Computed values

| crystal | space group | theory | result |
|---|---|---|---|
| Cr5O12 | Pbcn | r2SCAN+U | magnetization M 0.00 μB/atom |
| Tl2PrBiS4 | P2/m | r2SCAN+rVV10 shifted to the HSE06 gap | refractive index at 589 nm in a direction 13° from the a axis 3.49; principal index of refraction at λ = 589 nm with vibration direction 31° from c 3.63; index of refraction along b at a wavelength of 589 nm 3.64 |
| Cu2NpRuO8 | Cmmm | r2SCAN+U | saturation magnetization 0.087 T |
| Cu3PS4 (copper thiophosphate) | P-43m | HSE06 | calculated smallest direct band-gap energy E_g,dir 1.32 eV; calculated band gap including spin-orbit coupling 0.80 eV; calculated minimum direct band gap with spin-orbit coupling 1.31 eV |
| K2Mg(SO4)2·6H2O | P21/c | HSE06 | calculated smallest direct band-gap energy E_g,dir 7.13 eV; calculated band gap including spin-orbit coupling 7.13 eV |
| GaAlN2 | Pmc21 | r2SCAN | magnitude of the Al quadrupole coupling constant 1.16 MHz; highest nuclear quadrupole resonance frequency of aluminum 0.325 MHz |
| Sr4AgZn3 | Pmm2 | r2SCAN | intraband plasma frequency 3.72 eV; r.m.s. Fermi speed 4.65 ×10⁵ m/s; ρ_0λ product 19.1 ×10⁻¹⁶ Ω m²; minimum plasma frequency 2.55 eV; plasma frequency along the direction where it is highest 4.57 eV; figure of merit ρλ along the optimal transport axis 12.8 ×10⁻¹⁶ Ω m² |
| V2Co9Ga | P4/mmm | r2SCAN | magnetization M 0.67 μB/atom |